the TS3 structure on the Ga–P cleavage pathway of Ga(OH)2(H2O)-PH2 (a molecular model of GaP) reacting with H3PO4 in water (2 further explicit waters, etchant at 1 mol/L, a path on which the metal first binds the new group; at this point: Ga-P breaks) was studied in B3LYP-D4/C-PCM, where its Ga-P distance (bond to the leaving group) equals 3.101 Å and its magnitude of the imaginary frequency equals 48 cm-1.